DFT results

Q: What does r²SCAN+rVV10 give for AgBi$_2$O$_2$(PO$_4$) (Pna2$_1$)?
A: The net magnetic moment μ is 0.00 Bohr magnetons per atom.

Task: estimate the HSE06 result for Tl4Sr5O7 (C2/m).
Answer: net magnetic moment μ 0.00 Bohr magnetons per atom